compound, case, functional, remark, ¹⁸⁹Os isotropic hyperfine coupling constant [MHz]
corundum (Al2O3), "osmium substitutional on aluminum, charge +2, spin 3/2, about C3 symmetry, nucleus: Os with 6 O at 1.91 to 1.96 Å, part of the defect and with the most spin", PBEsol on HSE06 geometries, "transition-metal guests' couplings missed their lab check; much of the isotropic part may be the PAW potential's error; the PAW potential made test molecules' isotropic parts too large; the orbital term is left out, and may be large; the isotropic part lacks core polarization", -211